crystal, space group, method, result
Ba2AgAl3Sn4, P-4m2, r2SCAN meta-GGA, Im ε_inter at ħω = 3 eV 18; Im ε_inter at ħω = 5 eV 4.9
Er-Fe-Al compound ErFe4Al8, "I4/mmm, tetragonal", r2SCAN meta-GGA, total magnetization excluding 4f moments 6.97 μB per formula unit; magnetization excluding 4f moments 0.43 T; percentage spin polarisation at E_F without 4f moments -45
PdSn4S3, Pm, r2SCAN+rVV10, average net Bader charge per Pd atom -0.66 e; average net Bader charge per Sn atom 0.93 e; average net Bader charge per S atom -1.03 e
GaI3 (gallium iodide), "P21/c, monoclinic", r2SCAN+rVV10, average net Bader charge per Ga atom 1.03 e; average net Bader charge per I atom -0.34 e
Mg14NiCoO16 (magnesium nickel cobalt oxide), "Pmmm, orthorhombic", r2SCAN+U, E_form -2.8 eV/atom
Ba-Pd-Au compound Ba2PdAu, "P4/mmm, tetragonal", r2SCAN meta-GGA, per-atom electron population of the occupied Ba(5p) states 6.0; mean energy of the filled barium 5p states measured from the Fermi level -14.14 eV; per-atom electron population of the occupied Pd(4d) states 9.7; mean energy of the filled palladium 4d states measured from the Fermi level -2.53 eV; per-atom electron population of the occupied Au(5d) states 9.8; mean energy of the filled gold 5d states measured from the Fermi level -4.58 eV
Ba2Au4AlGe3 (barium gold aluminum germanide), "P-4m2, tetragonal", r2SCAN meta-GGA, per-atom electron population of the occupied Ba(5p) states 6.0; mean energy of the filled barium 5p states measured from the Fermi level -13.35 eV; per-atom electron population of the occupied Au(5d) states 9.6; mean energy of the filled gold 5d states measured from the Fermi level -4.98 eV; per-atom electron population of the occupied Al(3p) states 2.3; mean energy of the filled aluminum 3p states measured from the Fermi level -3.17 eV
Zr2PdSb (zirconium palladium antimonide), "P21/m, monoclinic", r2SCAN meta-GGA, principal EFG component V_zz at the Pd site -5.12 ×10²¹ V/m²; electric field gradient asymmetry η at the palladium nucleus 0.54; magnitude of C_Q(Pd) 81.6 MHz; Pd NQR frequency ν_NQR (highest line) 23.3 MHz; principal EFG component V_zz at the Sb site -4.15 ×10²¹ V/m²; electric field gradient asymmetry η at the antimony nucleus 0.66
Fr2ScInF6 (francium scandium indium fluoride), "Fm-3m, cubic", r2SCAN meta-GGA, r2SCAN band gap without spin-orbit coupling 4.38 eV
Hf-Zr-In compound Hf5ZrIn6, "Cmmm, orthorhombic", r2SCAN meta-GGA, real part of the relative permittivity at 633 nm 4.2; imaginary part of the dielectric function at 633 nm 18
Rb3MoF8 (rubidium molybdenum fluoride), "Cmc21, orthorhombic", r2SCAN+U, energy above the convex hull 0.0 meV per atom; density 4.06 g/cc
Nb2MoB2 (niobium molybdenum boride), "P4/mbm, tetragonal", r2SCAN meta-GGA, average Bader volume of Nb 12.4 Å³; average Bader volume of Mo 15.2 Å³; average Bader volume of B 10.6 Å³